Calculated properties

Within r2SCAN+rVV10, the etch step (*Ge)SiH2F → *GeF + SiH2(g) (SiH2 leaving) on H-terminated Ge(111) (one H per surface Ge atom) (1.25 nm² surface cell) (remark: other bonds change too; the saddle covers only part of the step; so low a frequency is only rough) is found to have a TS imag. freq. (lower limit) of 128 cm⁻¹.